DFT results

bcc Fe (111) surface in Im$\bar{3}$m, #229, 4.9 Å film
functional: PBEsol
total magnetic moment per atom: 2.67 μB per atom

RbCuBr$_{3}$ (010) surface in Pbcn, #60, 6.1 Å film
functional: PBEsol
remark: not the ground state
total magnetic moment per atom: 0.19 μB per atom

beta-MnO$_{2}$ (001) surface in P4$_{2}$/mnm, #136, 4.3 Å film
functional: PBE
remark: not the ground state
total magnetic moment per atom: 1.00 μB per atom

Ni, film, in (110) orientation,, about 9 Å thick, with Pt for the outermost Ni
functional: PBE
total magnetic moment per atom: 0.58 μB per atom

TiCo in Pm$\bar{3}$m, #221
functional: PBE
remark: doubtful
total magnetic moment per atom: 0.35 μB per atom

CoNiAl$_{2}$O$_{6}$ in R3, #146
functional: PBEsol
total magnetic moment per atom: 0.10 μB per atom

L12 Fe$_{3}$Ni (111) surface in Pm$\bar{3}$m, #221, 10.0 Å film
functional: PBEsol
total magnetic moment per atom: 1.88 μB per atom

Fe$_{6}$Co$_{4}$NiPd in I4/mmm, #139
functional: PBE
total magnetic moment per atom: 2.02 μB per atom

FeCo2 in P-3m1, (0001) surface, 12.1 Å film
functional: PBE
total magnetic moment per atom: 1.91 μB per atom

FeSi-type MnSi (001) surface, 9.1 Å film
functional: PBE
total magnetic moment per atom: 0.78 μB per atom

B2 FeRh in Pm-3m
functional: optB88-vdW
total magnetic moment per atom: 2.11 μB per atom
lab value: saturation moment per atom 1.85 μB (CsCl-type, polycrystal, 52.0 at.% Rh; high-temperature ferromagnetic phase, extrapolated to 0 K, magnetization)

CsMn2P2 in I4/mmm, (101) surface, 7.3 Å film
functional: revPBE
total magnetic moment per atom: 0.98 μB per atom